DFT results

Sc2SiTe (R-3m, #166), biaxially strained by -1% in the (10-10) plane
functional: PET-OMat-S (machine-learned potential)
lowest zone-center optical phonon frequency (negative if imaginary): 136.2 cm⁻¹

TiAg2MgS4 (I-4, #82)
functional: r2SCAN+D3(BJ)-ATM
lowest zone-center optical phonon frequency (negative if imaginary): 31.53 cm⁻¹
average high-frequency dielectric constant: 6.661
mean long-wavelength refractive index: 2.581

Cu2AuPtPd (Cm, #8)
functional: r²SCAN
lowest zone-center optical phonon frequency (negative if imaginary): 94.09 cm⁻¹

Sb2CrO2Se3 (I4/mmm, #139)
functional: SevenNet-0 (machine-learned potential)
lowest zone-center optical phonon frequency (negative if imaginary): 35.62 cm⁻¹